Calculated properties

amorphous InGaZnO4 (cooled at 3 K/ps), O atom (bonded to 2 In and 2 Ga; 2.91 Å from the defect) at an O vacancy holding one H (charge +1; as H on metal; the missing O was bonded to 3 In; nearest metals In at 2.1 Å, In at 2.1 Å, In at 2.2 Å, Zn at 2.9 Å and Ga at 3.4 Å) / LAK on r2SCAN geometries (remark: such values missed their lab check; a learned potential made the glass) / C_Q (e²qQ/h) of ¹⁷O -3.48 MHz